{"formula": "W2TaN3", "sg": "P-6m2, #187", "case": "(11-20) surface plane, 4.4 Å thin film", "xc": "r2SCAN+SOC", "remark": "doubtful: it includes the strain energy of another functional's geometry", "surface energy [J/m2]": 2.5}
{"formula": "β-manganese monoboride", "case": "(001) surface plane, 4.1 Å thin film", "xc": "LDA", "remark": "doubtful: it includes the strain energy of another functional's geometry", "surface energy [J/m2]": 4.0}